Task: estimate the HSE06 result for the (100) surface of NbFeSb (F-43m) (ending in half a plane of Fe over NbSb, from the bulk band edges).
Answer: EA 2.79 eV

Q: What does r2SCAN with HSE06 band edges give for Cu_Mg in MgP₂O₆ (#15) (Wyckoff 4c, x = 0.25, y = 0.25, z = 0)?
A: The (0/+) thermodynamic transition level above the valence band edge is 1.37 eV, the (0/+) thermodynamic transition level below the conduction band edge is 6.37 eV, the (-/0) thermodynamic transition level above the valence band edge is 4.63 eV and the (-/0) thermodynamic transition level below the conduction band edge is 3.11 eV.

Q: What does r2SCAN with HSE06 band edges give for V_Ca in γ-Ca₃P₂O₈ (Wyckoff 6c, x = 0, y = 0, z = 0.2) (remark: further charges may be stable)?
A: The zero-phonon transition energy for electron capture by the q = -1 defect is 5.83 eV, the lattice reorganization energy λ (e⁻ capture, initial q = -1) is 1.62 eV, the ⟨ħω⟩ (e⁻ capture, initial q = -1) is 79 meV, the Huang–Rhys factor S (lower bound, electron capture, q = -1) is 20.6, the classical NMP barrier (e⁻ capture, initial charge state -1) is 2.75 eV and the emission maximum assuming radiative electron capture by a center of charge -1 is 4.22 eV.

Q: What does DD-RSH-CAM give for Alᵢ in sodalite-type Al₆Ca₄O₁₃ (remark: further charges may be stable)?
A: The (2+/3+) thermodynamic transition level above the valence band edge is 4.69 eV, the (2+/3+) thermodynamic transition level below the conduction band edge is 3.29 eV, the (+/2+) thermodynamic transition level above the valence band edge is 6.12 eV and the (+/2+) thermodynamic transition level below the conduction band edge is 1.86 eV.